Calculated properties

At the r2SCAN+rVV10 level, HfZr4Se10 (P-3m1) (+2% uniaxial strain along [11-20]) shows a mean ε_trans of -0.401 %.
At the r²SCAN level, tetragonal WO3 (P4/ncc) (uniaxial strain ε = +1.5% along [110]) shows a mean ε_trans of 0.204 %.
According to r²SCAN, Cu5Si (P-62m) (uniaxial strain ε = -1% along [11-20]) has a mean ε_trans of 0.379 %.
According to r2SCAN+D3(BJ), ZrSn2S2Se4 (P3m1) (uniaxial strain ε = -2.4% along [0001]) has a mean ε_trans of 0.211 %.
At the r²SCAN level, TaCoGe (P4/nmm) (uniaxial strain ε = +1.5% along [001]) shows a mean ε_trans of -0.497 %.
According to r²SCAN, wurtzite InN (P63mc) (-2.4% uniaxial strain along [11-20]) has a mean ε_trans of 0.758 %.
At the HSE06 level, alpha-AgGaO2 (R-3m) (+1% uniaxial strain along [11-20]) shows a mean ε_trans of -0.222 %.
At the r²SCAN level, In2Al5As4Bi3 (R3m) (uniaxial strain ε = -1.6% along [1-100]) shows a mean ε_trans of 0.428 %.